{"compound": "InGa4As5", "space_group": "Imm2", "method": "DFT-PBE", "unit cell dimension a [Å]": 4.126, "lattice constant b [Å]": 20.65, "c lattice constant [Å]": 5.835, "ρ_calc [g/cc]": 5.133, "mean nearest-neighbour (NN) spacing [Å]": 2.505, "shortest center-to-vertex distance in the In coordination polyhedron [Å]": 2.631}
{"compound": "TiNbRu4Al2", "space_group": "P4/mmm", "system": "+1% biaxial strain in the (001) plane", "method": "DFT (r2SCAN)", "unit cell dimension a [Å]": 4.359, "c lattice constant [Å]": 6.061, "ρ_calc [g/cc]": 8.636, "mean nearest-neighbour (NN) spacing [Å]": 2.651, "shortest center-to-vertex distance in the Al coordination polyhedron [Å]": 2.648, "longest Al bond length in the first coordination shell [Å]": 2.662}